Computed values

Task: estimate the r2SCAN on HSE06 geometries result for the Ni_i defect in monoclinic HfO2 (charge +3, spin 1/2, about C1 symmetry, nucleus: O with 4 Hf at 2.15 to 2.27 Å, 2.62 Å from the atom with the most spin).
Answer: quadrupole coupling eQVzz/h of ¹⁷O -2.16 MHz and net spin on the atom (in its Voronoi cell) 0.068 electrons